First-principles data

We ran GGA-PBEsol on the (100) surface of Fe4Co3Pd [I4/mmm] (5.8 Å film) and found that its total magnetic moment per atom is 2.12 μB/atom.
When an As1 In6 Sb5(010) slab [Amm2] (8.9 Å film) is calculated with vdW-DF-cx, the vacuum work function is 4.34 eV.